With r²SCAN, we obtain for Lu2Mo2C3 (space group C2/m) (under biaxial strain of -0.75% in the (001) plane) a longest Lu bond length in the first coordination shell of 2.505 Å and a strain along the (001) plane normal of 0.551 %.
Calculations on Sr2LuBiO6 (space group C2/m) (-1.6% biaxial strain in the (010) plane) with HSE yield a longest Lu bond length in the first coordination shell of 2.187 Å and a strain along the (010) plane normal of 1.133 %.